## breaking of the In-N bond in [In(OH)$_3$-NH$_2$]⁻ (a model cluster for InN under alkaline conditions) by H$_3$PO$_4$ in aqueous solution, pathway with the entering group first bound to the metal, at 1 M etchant with 3 more explicit waters
ωB97M-V/C-PCM//B3LYP-D4 results
remark: this method missed its lab check; the metal has fewer neighbors than in many solids, so may react far more easily than its film; the metal may hold too few waters; ωB97M-V's barriers on metals are below measured ones
Gibbs energy barrier at 25 °C (largest rise from the reactants or any minimum reached first): 49.3 kJ/mol
log10 of the Eyring rate per bond in s⁻¹ (25 °C, 1 mol/L of etchant): 4.2

## Y–O bond cleavage in Y(OH)F(H$_2$O)-OY(OH)$_2$(H$_2$O) (a cluster model of Y$_2$O$_3$) by HF$_2$⁻ in aqueous solution, pathway with the entering group first bound to the metal, at 1 M etchant with 3 more explicit waters
ωB97M-V/C-PCM//B3LYP-D4 results
remark: this method missed its lab check; rough, as its top isn't a saddle; the metal has fewer neighbors than in many solids, so may react far more easily than its film; the metal may hold too few waters; ωB97M-V's barriers on metals are below measured ones; forms with a further bridge, which can be much lower, were left out
Gibbs energy barrier at 25 °C (largest rise from the reactants or any minimum reached first): 70.0 kJ/mol
log10 of the Eyring rate per bond in s⁻¹ (25 °C, 1 mol/L of etchant): 0.5

## the aqueous cleavage of the Si-O bond of Si(OSiH3)F2-OSiH3 (a cluster model of SiO2) by F⁻ with NH4⁺, 3 further explicit waters, etchant at 1 mol/L, its parts already together, an alternative to the lowest path found, associative path
LC-ωPBE-D3(BJ)/SMD//B3LYP-D4 results
remark: this method missed its lab check
Gibbs energy barrier at 25 °C (largest rise from the reactants or any minimum reached first): 47.7 kJ/mol

## oxidative attack of H$_2$O$_2$ on the Si–Sn bond of the SiH$_3$–SnH$_3$ cluster model of SiGeSn in water, 3 more waters included explicitly, 1 mol dm⁻³ etchant, oxidation proceeds stepwise
PBE0-D3(BJ)/SMD//B3LYP-D4 results
remark: this method missed its lab check
Gibbs energy barrier at 25 °C (largest rise from the reactants or any minimum reached first): 109.0 kJ/mol
log10 of the Eyring rate per bond in s⁻¹ (25 °C, 1 mol/L of etchant): -6.3

## the aqueous cleavage of the Si-O bond of Si(OH)F2-OH by OH⁻, 3 further explicit waters, etchant at 1 mol/L, an alternative to the lowest path found, associative path
PBE0-D3(BJ)/SMD//B3LYP-D4 results
remark: this method missed its lab check
Gibbs energy barrier at 25 °C (largest rise from the reactants or any minimum reached first): 69.0 kJ/mol

## Si–Si cleavage step in silicon wet etching by aqueous HF$_2$⁻ with NH$_4$⁺ (cluster model Si(SiH$_3$)$_2$(OH)-SiH$_3$), 3 additional explicit water molecules, 1 M preassociated etchant, alternative associative pathway, not the lowest path found
LC-ωPBE-D3(BJ)/SMD//B3LYP-D4 results
remark: this method missed its lab check; rough, as a constrained structure stands in for a saddle
Gibbs energy barrier at 25 °C (largest rise from the reactants or any minimum reached first): 99.5 kJ/mol

## the aqueous cleavage of the B-O bond of B(OH)2-OPO(OH)2 (a cluster model of borophosphosilicate glass) by HF, 3 further explicit waters, etchant at 1 mol/L, associative path
r2SCAN-D4/SMD//B3LYP-D4 results
remark: this method missed its lab check
Gibbs energy barrier at 25 °C (largest rise from the reactants or any minimum reached first): 24.8 kJ/mol
log10 of the Eyring rate per bond in s⁻¹ (25 °C, 1 mol/L of etchant): 8.4

## B-O cleavage by aqueous OH⁻ etchant in a B(OH)F-OSi(OH)$_3$ cluster model of BSG (borosilicate glass), extra explicit waters: 3, etchant: 1 M, mechanism: associative, path: alternative to the lowest found
ωB97M-V/C-PCM//B3LYP-D4 results
remark: this method missed its lab check
Gibbs energy barrier at 25 °C (largest rise from the reactants or any minimum reached first): 78.8 kJ/mol

## aqueous cleavage of the Si-N bond of Si(NH2)2(OH)-NHSiH3 (a cluster model of silicon nitride) by HO2⁻ (keeping its O-O bond), extra explicit waters: 3, etchant: 1 M, mechanism: associative, path: alternative to the lowest found
PBE0-D3(BJ)/SMD//B3LYP-D4 results
remark: this method missed its lab check; ωB97M-V's Si-N barriers are far below those from measured etch rates
Gibbs energy barrier at 25 °C (largest rise from the reactants or any minimum reached first): 48.3 kJ/mol

## the aqueous oxidation of the Si-H bond of Si(OH)3-H by peracetic acid, 3 further explicit waters, etchant at 1 mol/L, multistep oxidation
ωB97M-V/C-PCM//B3LYP-D4 results
remark: this method missed its lab check; probably too high, as this functional overestimates saddles with a long O-O bond
Gibbs energy barrier at 25 °C (largest rise from the reactants or any minimum reached first): 111.2 kJ/mol
log10 of the Eyring rate per bond in s⁻¹ (25 °C, 1 mol/L of etchant): -6.7

## silicon oxidation by aqueous H$_2$O$_2$ in the cluster approximation (Si-Si bond of SiH$_2$(SiH$_3$)-SiH$_3$), 3 additional explicit water molecules, 1 M etchant, stepwise oxidation, alternative to the lowest pathway found
ωB97M-V/C-PCM//B3LYP-D4 results
remark: this method missed its lab check
Gibbs energy barrier at 25 °C (largest rise from the reactants or any minimum reached first): 147.8 kJ/mol

## the aqueous cleavage of the Si-Si bond of SiF-Si under the dimer of a nine-atom cage cut from Si(100) and capped with H (a cluster model of silicon) by OH⁻, 3 further explicit waters, etchant at 1 mol/L, associative path
PBE0-D3(BJ)/SMD//B3LYP-D4 results
remark: this method missed its lab check
Gibbs energy barrier at 25 °C (largest rise from the reactants or any minimum reached first): 42.4 kJ/mol
log10 of the Eyring rate per bond in s⁻¹ (25 °C, 1 mol/L of etchant): 5.4

## reaction SiH(OH)$_2$-SiH$_3$ + OH⁻ (Si-Si cleavage, aqueous, Si cluster model), associative attack at 1 molar etchant, with 3 more water molecules included explicitly
PBE0-D3(BJ)/SMD//B3LYP-D4 results
remark: this method missed its lab check
Gibbs energy barrier at 25 °C (largest rise from the reactants or any minimum reached first): 46.0 kJ/mol
log10 of the Eyring rate per bond in s⁻¹ (25 °C, 1 mol/L of etchant): 4.7

## H$_3$O⁺-assisted hydrolysis of SiF$_3$–OSi(OH)F$_2$ (a cluster mimicking SiO$_2$) at the Si–O bond in water, associative attack at 1 molar etchant, with 3 more water molecules included explicitly
r2SCAN-D4/SMD//B3LYP-D4 results
remark: this method missed its lab check; probably too high, as the hydronium must stay beside the bond
Gibbs energy barrier at 25 °C (largest rise from the reactants or any minimum reached first): 60.7 kJ/mol
log10 of the Eyring rate per bond in s⁻¹ (25 °C, 1 mol/L of etchant): 2.2

## the aqueous cleavage of the Si-N bond of Si(NH2)3-NHSiH3 (a cluster model of silicon nitride) by HF with H3PO4, 3 further explicit waters, etchant at 1 mol/L, its parts already together, associative path
ωB97M-V/C-PCM//B3LYP-D4 results
remark: this method missed its lab check; probably overstates the barrier, as another protonated group would leave first; ωB97M-V's Si-N barriers are far below those from measured etch rates
Gibbs energy barrier at 25 °C (largest rise from the reactants or any minimum reached first, even off the path): 106.1 kJ/mol
log10 of the Eyring rate per bond in s⁻¹ (25 °C, 1 mol/L of preassociated etchant): -5.8

## aqueous cleavage of the B-O bond of B(OH)2-OSi(OH)3 (a cluster model of borosilicate glass) by NH2OH (by its O), associative attack at 1 molar etchant, with 3 more water molecules included explicitly
ωB97M-V/C-PCM//B3LYP-D4 results
remark: this method missed its lab check
Gibbs energy barrier at 25 °C (largest rise from the reactants or any minimum reached first): 61.1 kJ/mol
log10 of the Eyring rate per bond in s⁻¹ (25 °C, 1 mol/L of etchant): 2.1